* Eu2H3Br [P-3m1]: r2SCAN meta-GGA B0 42 GPa
* orthorhombic B4 Cr1 Lu1 [Cmmm]: r2SCAN meta-GGA B0 211 GPa
* monoclinic Cl2 F2 Ti1 [C2/m]: r2SCAN+rVV10 B0 22 GPa
* orthorhombic Ni2 Sc1 Zr1 [Amm2]: r2SCAN meta-GGA B0 123 GPa
* orthorhombic Be3 Cr2 Si1 [Cmcm], NSP calculation: r2SCAN meta-GGA B0 204 GPa
* orthorhombic B1 C1 S1 Y1 [Immm]: r2SCAN meta-GGA B0 128 GPa
* LiBO2 [P212121]: r2SCAN meta-GGA B0 40 GPa
* Lu2NiMnO6 [P21/c]: r2SCAN+U B0 201 GPa
* rhombohedral B1 Cd1 F7 Mg1 [R-3]: r2SCAN+rVV10 B0 30 GPa
* plumboselite (Pb3O2(SeO3)): r2SCAN+rVV10 B0 48 GPa
* tetragonal Ag1 In1 Te4 Zn2 [I-42m]: r2SCAN+rVV10 B0 48 GPa
* hexagonal Rh1 Tc3 [P6_3/mmc]: r2SCAN meta-GGA B0 305 GPa